Simulation summary

Within r2SCAN+rVV10 with HSE06 band edges, antimony incorporated on the selenium sublattice in α-Bi2Se3 (on the 6c site with 3 Bi neighbours at a mean 2.85 Å, in the growth that favours it most, with chemical potentials relative to the elements of 0 eV for Sb and -0.71 eV for Se) (remark: not checked against measurements) is found to have a formation energy with Fermi level at valence band top (charge +4) of 0.08 eV, a formation energy with Fermi level at valence band top (charge +3) of 0.34 eV, a formation energy with Fermi level at valence band top (charge +2) of 0.48 eV, a formation energy with Fermi level at valence band top (charge +1) of 0.67 eV, a formation energy with Fermi level at valence band top (charge 0) of 0.97 eV and a formation energy with Fermi level at valence band top (charge -1) of 1.06 eV.

Within r2SCAN+rVV10 with HSE06 band edges, an interstitial cobalt atom in zincblende InAs (in the growth that favours it most, with chemical potentials relative to the elements of 0 eV for Co) (remark: a lower state may be missing; the defect may not keep this charge in a larger cell; not checked against measurements) is found to have a formation energy with Fermi level at valence band top (charge +3) of 1.85 eV.

Within r2SCAN with HSE06 band edges, an interstitial molybdenum atom in ordered Ga0.875Al0.125As (space group F-43m) (an ordered alloy, in the growth that favours it most, with chemical potentials relative to the elements of -0.13 eV for Mo) (remark: a lower state may be missing; not checked against measurements) is found to have a formation energy with Fermi level at valence band top (charge +2) of 2.55 eV, a formation energy with Fermi level at valence band top (charge +1) of 2.89 eV, a formation energy with Fermi level at valence band top (charge 0) of 3.66 eV and a formation energy with Fermi level in mid gap of 3.63 eV.

Within r2SCAN+rVV10 with HSE06 band edges, Mg on Sb's site in BiSbTe3 (space group P2/m) (an ordered alloy, in the growth that favours it most, with chemical potentials relative to the elements of -1.96 eV for Mg and -0.19 eV for Sb) (remark: an unsure finite-size correction; not checked against measurements) is found to have a formation energy with Fermi level at valence band top (charge +1) of 1.17 eV, a formation energy with Fermi level at valence band top (charge -1) of 0.41 eV and a formation energy with Fermi level in mid gap of 0.11 eV.

Arsenic incorporated on the sulfur sublattice in rocksalt PbS (in the growth that favours it most, with chemical potentials relative to the elements of 0 eV for As and -1.17 eV for S) was studied in r2SCAN+rVV10 with HSE06 band edges + a hydrogenic model with r2SCAN's band mass (remark: not checked against measurements), where its formation energy with Fermi level at valence band top (charge 0) equals 0.64 eV.

Within r2SCAN with HSE06 band edges, lead incorporated on the aluminum sublattice in ordered Ga0.25Al0.75P (space group P-43m) (an ordered alloy, in the growth that favours it most, with chemical potentials relative to the elements of -0.04 eV for Pb and -1.44 eV for Al) (remark: not checked against measurements) is found to have a formation energy with Fermi level at valence band top (charge +1) of -0.26 eV, a formation energy with Fermi level at valence band top (charge -1) of 3.82 eV and a formation energy with Fermi level in mid gap of 0.89 eV.

Within HSE, Fe on Zr's site in PbZrO3 (space group Pbam) (with the pure elements as reservoirs) (remark: a hybrid suits this metal reservoir poorly; not checked against measurements) is found to have a formation energy with Fermi level at valence band top (charge -4) of 17.89 eV.

An interstitial lithium atom in rhombohedral Bi2Te3 (in the growth that favours it most, with chemical potentials relative to the elements of -1.54 eV for Li) was studied in r2SCAN+rVV10 with HSE06 band edges + a hydrogenic model with r2SCAN's band mass (remark: a lower state may be missing; not checked against measurements), where its formation energy with Fermi level at valence band top (charge 0) equals 0.56 eV.

Within r2SCAN with HSE06 band edges, an interstitial nickel atom in rhombohedral YOF (in the growth that favours it most, with chemical potentials relative to the elements of 0 eV for Ni) (remark: a lower state may be missing; not checked against measurements) is found to have a formation energy with Fermi level at valence band top (charge +2) of -2.64 eV, a formation energy with Fermi level at valence band top (charge +1) of 0.12 eV, a formation energy with Fermi level at valence band top (charge 0) of 4.60 eV, a formation energy with Fermi level at valence band top (charge -1) of 10.44 eV, a formation energy with Fermi level at valence band top (charge -2) of 16.04 eV and a formation energy with Fermi level in mid gap of 3.44 eV.

An interstitial potassium atom in Al7BN8 (space group Cm) (an ordered alloy, with the pure elements as reservoirs) was studied in HSE (remark: a lower state may be missing; the guest may have taken a host atom's site; not checked against measurements), where its formation energy with Fermi level at valence band top (charge 0) equals 6.65 eV.

Arsenic incorporated on the sulfur sublattice in stibnite (Sb2S3) (on the 4c site with 3 Sb neighbours at a mean 2.72 Å, in the growth that favours it most, with chemical potentials relative to the elements of -0.06 eV for As and -0.53 eV for S) was studied in r2SCAN+rVV10 with HSE06 band edges (remark: not checked against measurements), where its formation energy with Fermi level at valence band top (charge +4) equals -1.46 eV, its formation energy with Fermi level at valence band top (charge +3) equals -0.72 eV, its formation energy with Fermi level at valence band top (charge +2) equals 0.45 eV, its formation energy with Fermi level at valence band top (charge +1) equals 0.55 eV, its formation energy with Fermi level at valence band top (charge 0) equals 1.42 eV and its formation energy with Fermi level at valence band top (charge -1) equals 1.63 eV.

Rhenium incorporated on the hafnium sublattice in ordered Hf0.5Zr0.5O2 (space group P21) (an ordered alloy, with the pure elements as reservoirs) was studied in HSE (remark: an unsure finite-size correction; a hybrid suits this metal reservoir poorly; not checked against measurements), where its formation energy with Fermi level at valence band top (charge -5) equals 31.79 eV.